Simulation summary

GaAlO3 (R3m) was studied in PBE+D3(BJ), where its a equals 3.018 Å, its c lattice constant equals 19.73 Å, its theoretical density equals 4.631 g/cm3, its average nearest-neighbor distance equals 1.858 Å and its mean layer spacing equals 6.577 Å.
Within PET-OMat-S (machine-learned potential), a neutral O vacancy in stishovite (SiO2) (P42/mnm) (under -3.6% of biaxial strain in the (001) plane, 24-atom cell, Si-rich) is found to have a defect formation energy of 2.3 eV.